With LDA, we obtain for a (112̄0)-oriented surface of HgCd₂S₂Se in No. 156 (d_slab = 8.5 Å) an ionization potential of 6.0 eV. With r²SCAN, we obtain for a (010)-oriented surface of HfMoO₅ in No. 8 (d_slab = 5.7 Å) an ionization potential of 7.1 eV. Calculations on a (010)-oriented surface of GaAl₄P₄As in No. 8 (d_slab = 5.9 Å) with HSE06@PBE yield an ionization potential of 6.0 eV. With GGA-PBEsol, we obtain for a (100)-oriented surface of SbGa₂P₂As in No. 44 (d_slab = 3.9 Å) an ionization potential of 5.0 eV. With PBE+D3(BJ), we obtain for a sheet of MoSeS in No. 12 (layer number N = 1) an ionization potential of 5.5 eV. With GGA-PBEsol, we obtain for a sheet of TiSn₃S₇Se in No. 8 (layer count 2) (remark: doubtful) an ionization potential of 6.5 eV. With GGA-PBE, we obtain for the (11-20) surface of Ga2BAs3 in P3m1 (5.8 Å film) an ionization potential of 5.0 eV. With r²SCAN+D3(BJ), we obtain for a (100)-oriented surface of BaLi₂GeS₄ in No. 121 (d_slab = 16.7 Å) an ionization potential of 6.4 eV. With GGA-PBEsol, we obtain for a (001)-oriented surface of neighborite (NaMgF₃) (d_slab = 10.7 Å) an ionization potential of 8.0 eV. Calculations on a (112̄0)-oriented surface of TiSiC₂ in No. 156 (d_slab = 4.9 Å) with HSEsol yield an ionization potential of 4.7 eV. With GGA-PBEsol, we obtain for a (010)-oriented surface of In₃GaP₄ in No. 8 (d_slab = 8.1 Å) an ionization potential of 5.4 eV. With PBE0@PBE, we obtain for a (112̄0)-oriented surface of In₂GaP₃ in No. 156 (d_slab = 6.1 Å) an ionization potential of 6.0 eV.